dimagnesium tricarbide in C2/m, (100) biaxial strain, ε = -1.5% | r2SCAN | volume 10.7 Å³ per atom
ordered Mg0.75Zn0.25Se in I-42m | r²SCAN+rVV10 | theoretical smallest direct gap 2.908 eV
Al3P2As in P-4m2, P = 4 GPa | PBEsol (remark: without LO-TO splitting) | top optical phonon 482 cm⁻¹
Na2YScSe4 in P2/m | MACE-MPA-0 (machine-learned potential) | shear modulus (Hill average) 25.05 GPa | Young's modulus (Hill average) 61.99 GPa | Poisson's ratio (Hill average) 0.238 | longitudinal speed of sound in a polycrystal 4.196 km/s | transverse speed of sound in a polycrystal 2.462 km/s | elastic Debye temperature 278.3 K
Sn6SiC in P3m1 | r2SCAN | lattice constant a 4.280 Å | lattice constant c 14.29 Å | density 5.513 g/cm³ | mean distance to the nearest neighbour 2.525 Å | shortest distance from C to its first shell of neighbours 2.188 Å | longest distance from C to its first shell of neighbours 2.188 Å
TaCoRh in C2/m | BEEF-vdW | energy of formation -0.33 eV per atom
GaHgBr4 in P-1, P = 6 GPa | r²SCAN+D3(BJ) (remark: without LO-TO splitting) | top optical phonon 311 cm⁻¹
Mo5Lu in P4/mmm, uniaxial strain ε = -1% along [100] | HSE06 (remark: without LO-TO splitting) | top optical phonon 278 cm⁻¹
Ru2Rh4In5Ga in I4mm, +2% uniaxial strain along [110] | HSE06 | volume 15.9 Å³ per atom
Cu2MgSiSeTe3 in Cm | HSE06 | theoretical smallest direct gap 1.654 eV
CuAu-ordered Ga0.5Al0.5N in P-4m2, P = 4 GPa | PBEsol | theoretical band gap 2.94 eV
α-nitrogen (N) | HSE06+D3 | density 1.092 g/cm³ | mean distance to the nearest neighbour 1.102 Å | shortest distance from N to another atom 1.102 Å [expt.: density = 1.03 g/cm³ (solid, corrected to 0 K)]
VTiGe in P4/nmm | SevenNet-0 (machine-learned potential) | energy of formation -0.59 eV per atom
InNbMg2 in P4/mmm | r2SCAN | energy of formation -0.02 eV per atom
Hf2ZrVN4 in P3m1 | LDA | density of states within about 0.2 eV of the Fermi level 0.503 states/eV per atom
BiSnInAu3 in R3, applied [11-20]–[1-100] shear of +1.8% | r²SCAN+SOC | density of states within about 0.2 eV of the Fermi level 0.363 states/eV per atom
ZnPd2Ca2 in Immm | r²SCAN+rVV10 | density of states within about 0.2 eV of the Fermi level 0.375 states/eV per atom
AgScMnCl6 in P312, on the lattice of KScMnCl6 | HSE06 (remark: without LO-TO splitting) | top optical phonon 290 cm⁻¹
RuCuAg2 in P4mm | SCAN+rVV10 | energy of formation 0.34 eV per atom
NiTa2 in Fmmm | LDA | density of states within about 0.2 eV of the Fermi level 0.863 states/eV per atom | mean Fermi velocity 4.101 10⁵ m/s
bismuth antimonate in Cmc2_1 | PBEsol | bulk modulus 99 GPa
PtRu in P4/mmm | LDA (remark: without LO-TO splitting) | top optical phonon 220 cm⁻¹
B3N2P in I-4m2, uniaxial strain ε = -0.8% along [110] | r2SCAN | theoretical smallest direct gap 1.942 eV
ordered PbHf0.5Ti0.5O3 in Imm2, P = 4 GPa | HISS+SOC (remark: without LO-TO splitting) | top optical phonon 867 cm⁻¹